First-principles data

Q: What does optB88-vdW//rev-vdW-DF2 give for AlF adsorbed on Al-terminated NiAl(100) (remark: the same calculation in rev-vdW-DF2 missed its lab check on binding energies)?
A: The Gibbs adsorption energy within the harmonic approximation at 200 °C and 10 Pa is -1.25 eV, the Gibbs adsorption energy within the harmonic approximation at 300 °C and 10 Pa is -1.02 eV and the Gibbs adsorption energy within the harmonic approximation at 400 °C and 10 Pa is -0.79 eV.